C<sub>4</sub>KN<sub>14</sub>Na<sub>9</sub> in P4/mmm
functional: DFT-r2SCAN
density: 2.01 g/cm³
cohesive energy: 4.26 eV/atom

Be<sub>2</sub>S<sub>4</sub>Si in I-42m
functional: r2SCAN+rVV10
density: 2.45 g/cm³
cohesive energy: 4.56 eV/atom

BiKSr<sub>2</sub> in Cmcm
functional: r2SCAN+rVV10
density: 3.78 g/cm³
cohesive energy: 2.40 eV/atom

GeHgRb<sub>2</sub>Te<sub>6</sub>Zn<sub>2</sub> in C2/c
functional: r2SCAN+rVV10
density: 5.31 g/cm³
energy above competing phases: 26 meV/atom
cohesive energy: 2.65 eV/atom

S<sub>14</sub>Se<sub>10</sub>Te<sub>6</sub>W<sub>15</sub> in P-6
functional: r2SCAN+rVV10
density: 8.33 g/cm³
energy above competing phases: 27 meV/atom
cohesive energy: 5.32 eV/atom

Fe<sub>3</sub>Li<sub>3</sub>Na<sub>3</sub>O<sub>16</sub>P<sub>4</sub> in I2<sub>1</sub>3
functional: r2SCAN+U
density: 2.93 g/cm³
energy above competing phases: 73 meV/atom

Al<sub>3</sub>Cs<sub>3</sub>Si<sub>20</sub> in Pm-3n
functional: DFT-r2SCAN
density: 2.98 g/cm³
cohesive energy: 4.16 eV/atom

BrGeSi in P-3m1
functional: rev-vdW-DF2
density: 3.84 g/cm³
energy above competing phases: 41 meV/atom